First-principles data

When LaAgPdAu (space group Pmmm, orthorhombic) is calculated with HSE06, the DOS within ~0.2 eV of E_F is 0.387 states/eV per atom and the ⟨v_F⟩ is 7.013 10⁵ m/s.
When ilmenite-type NaMnCl3 (+1.5% biaxial strain in the (11-20) plane) is calculated with PBEsol, the total magnetic moment per atom is 1.00 μB per atom.
We ran r2SCAN on PbGe3Si (space group Imm2, orthorhombic) (remark: without LO-TO splitting) and found that its highest optical phonon frequency at Γ is 420 1/cm.
We ran r²SCAN+rVV10+SOC on Na2SrSnBr6 (space group R3, rhombohedral) and found that its theoretical smallest valence-to-conduction band gap at the same k-point is 3.603 eV.
We ran HSE06 on Ta3Ti2N5 (space group P-6m2) (remark: doubtful: it includes the strain energy of another functional's geometry) and found that its E_form is -1.39 eV/atom.
We ran r2SCAN on SnSi2 (space group I41/amd, tetragonal) (-0.75% biaxial strain in the (001) plane) (remark: without LO-TO splitting) and found that its highest optical phonon frequency at Γ is 445 1/cm.
When Au2CdSnTe4 (space group I-42m, tetragonal) is calculated with OFR2, the V/N is 32.5 Å³ per atom.
When KAgZrF6 (space group P312, trigonal) is calculated with r2SCAN, the a is 6.059 Å, the mass density is 3.529 g cm⁻³ and the average distance from each atom to its closest neighbor is 2.143 Å.